According to r2SCAN+rVV10, the band of the bend of SiH bonded to three Si (4 modes per cell) at the reacting site after the step SiH2Cl2(g) → SiH2Cl* + Cl* (at two bonded surface atoms (bare Ge and bare Ge)) on otherwise H-covered Si(110) (1.3 nm² cell) (remark: the product may have lower forms) has an intensity-weighted band centre (harmonic) of 623 cm-1 and a harmonic frequency with H replaced by D of 465 cm-1.